Computed values

NaLuF4 (sodium lutetium tetrafluoride) in R-3m, no. 166; DFT-r2SCAN; computed smallest valence-to-conduction band separation at the same k-point 6.93 eV
AlICl6 in P2_1, no. 4; DFT-HSE06; computed smallest valence-to-conduction band separation at the same k-point 3.46 eV